Calculated properties

r2SCAN on HSE06 geometries gives a lanthanum substitutional on hafnium next to a hydrogen interstitial defect (La_Hf–Hᵢ) in monoclinic HfO₂ (P2₁/c, no. 14) (charge -1, spin 1/2, about C1 symmetry, nucleus: Hf with 7 O at 2.05 to 2.26 Å, 3.46 Å from the atom with the most spin) (remark: hardly checked against measurements for such a metal; this charge is never the stable one; the orbital term is left out, and may be large; the isotropic part lacks core polarization) an isotropic hyperfine coupling constant of ¹⁷⁷Hf of 9.34 MHz and an axial part (A∥ − A_iso)/2 of the ¹⁷⁷Hf hyperfine tensor of -0.43 MHz.